CuFeNiCo (Pmm2), +1.5% (001) biaxial strain by DFT (PBEsol) -> computed band gap 0.00 eV
Nb3FeCu (Fmmm), -2.25% biaxial strain in the (001) plane, other dimensions held by PET-MAD-S 1.6 (machine-learned potential) -> strain energy Es 18.33 meV atom⁻¹, ⟨σ∥⟩ (tension positive) -8.494 GPa
AgCu2RhMg4 (R-3m) by SevenNet-0 (machine-learned potential) -> Voigt–Reuss–Hill shear modulus 19.37 GPa, E_VRH 53.62 GPa, elastic stiffness constant C11 121.5 GPa, elastic stiffness constant C12 62.34 GPa, elastic stiffness constant C13 51.21 GPa, elastic stiffness constant C33 124.1 GPa
HNiOCl (Cm), parallel spin configuration by DFT (r2SCAN) -> magnetization M 0.50 μ_B/atom
Pb2GaNiO6 (R3) by DFT (PBEsol) -> DOS within ~0.2 eV of EF 0.323 states/eV per atom, spin polarisation of the electronic states near the Fermi level 4.12 %, maximum spin magnetic moment on a single atom 1.485 Bohr magnetons
Al3TiHf4 (Fmmm), +1.5% (001) biaxial strain by CHGNet 0.3.0 (machine-learned potential) -> cell volume per atom 19.4 Å³/atom
InGa2As2Sb (P3m1) by GAM -> ν_VRH 0.220, Vickers hardness (empirical model) 4.283 GPa, polycrystalline longitudinal elastic wave velocity vl 3.982 km s⁻¹, shear sound speed (polycrystalline) 2.386 km s⁻¹, θD from the mean sound velocity 255.2 K
Fe2Zr2Ta3 (C2/m), -2.4% (001) biaxial strain by hybrid DFT (HSE06) -> DOS within ~0.2 eV of EF 0.511 states/eV per atom, strain energy Es 17.24 meV atom⁻¹, ⟨σ∥⟩ (tension positive) -6.912 GPa